Calculated properties

Calculations on tetragonal ScMgIrPt [No. 99] with r2SCAN meta-GGA yield an electron occupation of the 3d subshell per scandium atom of 1.9, a Sc 3d-band center vs. EF (occupied states) of -2.89 eV, an electron occupation of the 5d subshell per iridium atom of 8.3, an Ir 5d-band center vs. EF (occupied states) of -2.68 eV, an electron occupation of the 5d subshell per platinum atom of 9.2 and a Pt 5d-band center vs. EF (occupied states) of -3.58 eV.

Calculations on rhombohedral Cs2Cu3AcF12 [No. 166] with r2SCAN meta-GGA yield an electron occupation of the 5p subshell per cesium atom of 5.9, a Cs 5p-band center vs. EF (occupied states) of -6.65 eV, an electron occupation of the 3d subshell per copper atom of 8.9, a Cu 3d-band center vs. EF (occupied states) of -3.18 eV, an electron occupation of the 6d subshell per actinium atom of 0.8 and an Ac 6d-band center vs. EF (occupied states) of -4.69 eV.

With r2SCAN meta-GGA, we obtain for trigonal AcAlTeO6 [No. 163] an electron occupation of the 3p subshell per aluminum atom of 0.6, a barycentre of the filled part of the Al 3p band referenced to the valence band edge Ev of -3.24 eV, an electron occupation of the 6d subshell per actinium atom of 0.9, a barycentre of the filled part of the Ac 6d band referenced to the valence band edge Ev of -2.42 eV, an electron occupation of the 5f subshell per actinium atom of 0.4 and a barycentre of the filled part of the Ac 5f band referenced to the valence band edge Ev of -1.81 eV.

With r2SCAN meta-GGA, we obtain for YMnRhSi2 [I-4m2] an electron occupation of the 4d subshell per yttrium atom of 2.2, an Y 4d-band center vs. EF (occupied states) of -2.81 eV, an electron occupation of the 3d subshell per manganese atom of 5.7, a Mn 3d-band center vs. EF (occupied states) of -2.96 eV, an electron occupation of the 4d subshell per rhodium atom of 8.4 and a Rh 4d-band center vs. EF (occupied states) of -3.23 eV.

Calculations on orthorhombic MnHfSb2O8 [No. 65] with r2SCAN+U yield an electron occupation of the 5p subshell per antimony atom of 1.1, a barycentre of the filled part of the Sb 5p band referenced to the valence band edge Ev of -6.36 eV, an electron occupation of the 2p subshell per oxygen atom of 5.0 and a barycentre of the filled part of the O 2p band referenced to the valence band edge Ev of -4.12 eV.

With r2SCAN meta-GGA, we obtain for Ti3Zn2Ga4 [C2/m] an electron occupation of the 3d subshell per titanium atom of 3.1, a Ti 3d-band center vs. EF (occupied states) of -1.78 eV, an electron occupation of the 3d subshell per zinc atom of 9.9, a Zn 3d-band center vs. EF (occupied states) of -8.07 eV, an electron occupation of the 4s subshell per gallium atom of 1.1 and a Ga 4s-band center vs. EF (occupied states) of -7.65 eV.

Calculations on monoclinic Cs3U2NpSe6 [No. 12] with r2SCAN+rVV10 yield an electron occupation of the 5f subshell per neptunium atom of 4.2, a Np 5f-band center vs. EF (occupied states) of -1.36 eV, an electron occupation of the 4p subshell per selenium atom of 4.7 and a Se 4p-band center vs. EF (occupied states) of -3.44 eV.

With r2SCAN+U, we obtain for monoclinic CaV5O7 [No. 14] an electron occupation of the 3d subshell per vanadium atom of 3.4, a barycentre of the filled part of the V 3d band referenced to the valence band edge Ev of -2.37 eV, an electron occupation of the 2p subshell per oxygen atom of 5.1 and a barycentre of the filled part of the O 2p band referenced to the valence band edge Ev of -5.44 eV.

With r2SCAN meta-GGA, we obtain for orthorhombic Ru6ZnAl5 [No. 71] an electron occupation of the 4d subshell per ruthenium atom of 7.6, a Ru 4d-band center vs. EF (occupied states) of -2.10 eV, an electron occupation of the 3d subshell per zinc atom of 9.9, a Zn 3d-band center vs. EF (occupied states) of -7.02 eV, an electron occupation of the 3p subshell per aluminum atom of 2.0 and an Al 3p-band center vs. EF (occupied states) of -3.67 eV.

With r2SCAN meta-GGA, we obtain for BaAgIn2Ge [I4mm] an electron occupation of the 5p subshell per barium atom of 6.0, a Ba 5p-band center vs. EF (occupied states) of -13.96 eV, an electron occupation of the 4d subshell per silver atom of 9.8, an Ag 4d-band center vs. EF (occupied states) of -5.24 eV, an electron occupation of the 5s subshell per indium atom of 1.3 and an In 5s-band center vs. EF (occupied states) of -5.25 eV.

With r2SCAN meta-GGA, we obtain for AgAuIn [P4/nmm] an electron occupation of the 5p subshell per indium atom of 2.3 and an In 5p-band center vs. EF (occupied states) of -3.71 eV.

With r2SCAN meta-GGA, we obtain for tetragonal Zr2NbIr9 [No. 123] an electron occupation of the 4d subshell per zirconium atom of 3.1, a Zr 4d-band center vs. EF (occupied states) of -3.28 eV, an electron occupation of the 4d subshell per niobium atom of 4.1, a Nb 4d-band center vs. EF (occupied states) of -3.54 eV, an electron occupation of the 5d subshell per iridium atom of 7.9 and an Ir 5d-band center vs. EF (occupied states) of -3.17 eV.

With r2SCAN meta-GGA, we obtain for orthorhombic Ba3Zn9Al2 [No. 71] an electron occupation of the 5p subshell per barium atom of 6.0, a Ba 5p-band center vs. EF (occupied states) of -13.81 eV, an electron occupation of the 3d subshell per zinc atom of 10, a Zn 3d-band center vs. EF (occupied states) of -7.56 eV, an electron occupation of the 3p subshell per aluminum atom of 3.3 and an Al 3p-band center vs. EF (occupied states) of -3.16 eV.

With r2SCAN meta-GGA, we obtain for orthorhombic Cr2FeRhN [No. 25] an electron occupation of the 2p subshell per nitrogen atom of 4.3 and a N 2p-band center vs. EF (occupied states) of -6.22 eV.

With r2SCAN meta-GGA, we obtain for tetragonal Pd5GeP [No. 123] an electron occupation of the 4d subshell per palladium atom of 9.2, a Pd 4d-band center vs. EF (occupied states) of -3.61 eV, an electron occupation of the 4s subshell per germanium atom of 1.5, a Ge 4s-band center vs. EF (occupied states) of -9.06 eV, an electron occupation of the 4p subshell per germanium atom of 2.6 and a Ge 4p-band center vs. EF (occupied states) of -4.44 eV.

Calculations on tetragonal CoNi2AgN [No. 123] with r2SCAN meta-GGA yield an electron occupation of the 3d subshell per cobalt atom of 7.6, a Co 3d-band center vs. EF (occupied states) of -2.68 eV, an electron occupation of the 3d subshell per nickel atom of 8.8, a Ni 3d-band center vs. EF (occupied states) of -1.73 eV, an electron occupation of the 4d subshell per silver atom of 9.8 and an Ag 4d-band center vs. EF (occupied states) of -4.97 eV.

With r2SCAN meta-GGA, we obtain for rhombohedral La2NSe [No. 160] an electron occupation of the 4p subshell per selenium atom of 4.5 and a Se 4p-band center vs. EF (occupied states) of -3.43 eV.

Calculations on monoclinic CsAsIF3 [No. 12] with r2SCAN meta-GGA yield an electron occupation of the 5p subshell per iodine atom of 5.5, a barycentre of the filled part of the I 5p band referenced to the valence band edge Ev of -0.89 eV, an electron occupation of the 2p subshell per fluorine atom of 5.6 and a barycentre of the filled part of the F 2p band referenced to the valence band edge Ev of -5.32 eV.

With r2SCAN meta-GGA, we obtain for LaPd2Zn [Pnma] an electron occupation of the 3d subshell per zinc atom of 9.9 and a Zn 3d-band center vs. EF (occupied states) of -7.36 eV.

With r2SCAN meta-GGA, we obtain for monoclinic PbGe(PO4)2 [No. 12] an electron occupation of the 6s subshell per lead atom of 2.0, a barycentre of the filled part of the Pb 6s band referenced to the valence band edge Ev of -4.80 eV, an electron occupation of the 6p subshell per lead atom of 0.7, a barycentre of the filled part of the Pb 6p band referenced to the valence band edge Ev of -3.31 eV, an electron occupation of the 4s subshell per germanium atom of 0.6 and a barycentre of the filled part of the Ge 4s band referenced to the valence band edge Ev of -9.73 eV.

With r2SCAN meta-GGA, we obtain for tetragonal TaNb4W4 [No. 139] an electron occupation of the 5d subshell per tantalum atom of 3.9, a Ta 5d-band center vs. EF (occupied states) of -2.18 eV, an electron occupation of the 4d subshell per niobium atom of 4.3, a Nb 4d-band center vs. EF (occupied states) of -1.95 eV, an electron occupation of the 5d subshell per tungsten atom of 4.9 and a W 5d-band center vs. EF (occupied states) of -2.14 eV.

Calculations on hexagonal BaSrGa2Ge2 [No. 194] with r2SCAN meta-GGA yield an electron occupation of the 5p subshell per barium atom of 6.0, a Ba 5p-band center vs. EF (occupied states) of -13.95 eV, an electron occupation of the 4s subshell per gallium atom of 1.2, a Ga 4s-band center vs. EF (occupied states) of -6.88 eV, an electron occupation of the 4p subshell per gallium atom of 2.5 and a Ga 4p-band center vs. EF (occupied states) of -3.05 eV.

Calculations on quadruple perovskite TmCu3Fe4O12 with r2SCAN+U yield an electron occupation of the 5d subshell per thulium atom of 1.1, a barycentre of the filled part of the Tm 5d band referenced to the valence band edge Ev of -3.27 eV, an electron occupation of the 3d subshell per copper atom of 9.1, a barycentre of the filled part of the Cu 3d band referenced to the valence band edge Ev of -3.98 eV, an electron occupation of the 3d subshell per iron atom of 5.6 and a barycentre of the filled part of the Fe 3d band referenced to the valence band edge Ev of -5.52 eV.

With r2SCAN meta-GGA, we obtain for tetragonal Sr2Rh3AgSb4 [No. 115] an electron occupation of the 5p subshell per antimony atom of 3.7 and a Sb 5p-band center vs. EF (occupied states) of -3.40 eV.

Calculations on monoclinic C6H16I2N2Pt [No. 15] with r2SCAN+rVV10 yield an electron occupation of the 2p subshell per nitrogen atom of 3.1, a barycentre of the filled part of the N 2p band referenced to the valence band edge Ev of -5.82 eV, an electron occupation of the 1s subshell per hydrogen atom of 0.7, a barycentre of the filled part of the H 1s band referenced to the valence band edge Ev of -5.64 eV, an electron occupation of the 5d subshell per platinum atom of 8.8 and a barycentre of the filled part of the Pt 5d band referenced to the valence band edge Ev of -1.55 eV.

With r2SCAN meta-GGA, we obtain for monoclinic Y2O2(CO3) [No. 15] an electron occupation of the 4d subshell per yttrium atom of 1.2, a barycentre of the filled part of the Y 4d band referenced to the valence band edge Ev of -2.23 eV, an electron occupation of the 2p subshell per carbon atom of 1.4, a barycentre of the filled part of the C 2p band referenced to the valence band edge Ev of -6.36 eV, an electron occupation of the 2p subshell per oxygen atom of 4.8 and a barycentre of the filled part of the O 2p band referenced to the valence band edge Ev of -2.35 eV.

Calculations on hexagonal Pd6SnSb2 [No. 189] with r2SCAN meta-GGA yield an electron occupation of the 4d subshell per palladium atom of 9.4, a Pd 4d-band center vs. EF (occupied states) of -3.34 eV, an electron occupation of the 5s subshell per tin atom of 1.4, a Sn 5s-band center vs. EF (occupied states) of -8.39 eV, an electron occupation of the 5p subshell per tin atom of 2.6 and a Sn 5p-band center vs. EF (occupied states) of -4.20 eV.

With r2SCAN meta-GGA, we obtain for tetragonal Ba3Cu2O6 [No. 139] an electron occupation of the 5p subshell per barium atom of 5.9, a Ba 5p-band center vs. EF (occupied states) of -10.80 eV, an electron occupation of the 3d subshell per copper atom of 9.1, a Cu 3d-band center vs. EF (occupied states) of -3.48 eV, an electron occupation of the 2p subshell per oxygen atom of 5.2 and an O 2p-band center vs. EF (occupied states) of -2.16 eV.

Calculations on monoclinic Mg3In2Sn3 [No. 5] with r2SCAN meta-GGA yield an electron occupation of the 5s subshell per indium atom of 1.5, an In 5s-band center vs. EF (occupied states) of -5.01 eV, an electron occupation of the 5p subshell per indium atom of 2.3, an In 5p-band center vs. EF (occupied states) of -3.29 eV, an electron occupation of the 5s subshell per tin atom of 1.7 and a Sn 5s-band center vs. EF (occupied states) of -6.97 eV.

Calculations on tetragonal Fe2MoSi [No. 123] with r2SCAN meta-GGA yield an electron occupation of the 3d subshell per iron atom of 6.8, a Fe 3d-band center vs. EF (occupied states) of -2.69 eV, an electron occupation of the 4d subshell per molybdenum atom of 5.4, a Mo 4d-band center vs. EF (occupied states) of -2.75 eV, an electron occupation of the 3p subshell per silicon atom of 3.0 and a Si 3p-band center vs. EF (occupied states) of -4.82 eV.

Calculations on CaMo6Se4S4 [P1] with r2SCAN meta-GGA yield an electron occupation of the 4d subshell per molybdenum atom of 5.2, a Mo 4d-band center vs. EF (occupied states) of -2.55 eV, an electron occupation of the 4p subshell per selenium atom of 4.5, a Se 4p-band center vs. EF (occupied states) of -3.42 eV, an electron occupation of the 3p subshell per sulfur atom of 4.6 and a S 3p-band center vs. EF (occupied states) of -3.71 eV.

Calculations on monoclinic BaAg2SiTeSe3 [No. 8] with r2SCAN+rVV10 yield an electron occupation of the 4d subshell per silver atom of 9.9, a barycentre of the filled part of the Ag 4d band referenced to the valence band edge Ev of -4.26 eV, an electron occupation of the 5p subshell per barium atom of 6.0, a barycentre of the filled part of the Ba 5p band referenced to the valence band edge Ev of -13.82 eV, an electron occupation of the 3p subshell per silicon atom of 2.3 and an electron occupation of the 5s subshell per tellurium atom of 1.8.